First-principles data

| Compound | System | Functional | Principal ¹³C hyperfine value (smallest in size) [MHz] | Principal ¹³C hyperfine value (middle in size) [MHz] | Principal ¹³C hyperfine value (largest in size) [MHz] | Core-polarization part of the isotropic ¹³C hyperfine coupling [MHz] |
|---|---|---|---|---|---|---|
| 4H-SiC | complex of a carbon-on-silicon antisite defect and interstitial hydrogen, 4H polytype, charge 0, spin 1/2, on the hexagonal site of Si, about Cs symmetry, nucleus: C with 1 C at 1.57 Å and 3 Si at 1.91 to 2.00 Å, 1.57 Å from the atom with the most spin | hybrid DFT (HSE06) | -21.2 | -21.8 | -23.2 | 2.58 |